At the harmonic transition-state theory on optB88-vdW//rev-vdW-DF2 level, OOH* → O₂* + H* on Rh(111) (remark: the same calculation in rev-vdW-DF2 missed its lab check on barriers; a bond is so stretched that an adsorbate may be little more than its pieces; the barrier may be far too high, as the path may not begin at the reactant's lowest pose; only an estimate, as no saddle converged) shows a decadic logarithm of the forward rate coefficient in s⁻¹ at 200 °C of 7.9, a decadic logarithm of the forward rate coefficient in s⁻¹ at 300 °C of 8.4 and a decadic logarithm of the forward rate coefficient in s⁻¹ at 400 °C of 8.8.